MoLiB<sub>4</sub> in #191 / derived from VASP (r²SCAN) and from harmonic phonons (PBEsol) / ρc_v (PBEsol, harmonic, 298 K) 2.95 MJ/(m³·K)
HoN in Fm-3m / derived from VASP (r²SCAN) and from harmonic phonons (PBEsol) / ρc_v (PBEsol, harmonic, 298 K) 2.44 MJ/(m³·K)
layered LiCoO2 in R-3m / derived from our DFT code (r²SCAN) and from harmonic phonons (PBEsol) / ρc_v (PBEsol, harmonic, 298 K) 3.76 MJ/(m³·K)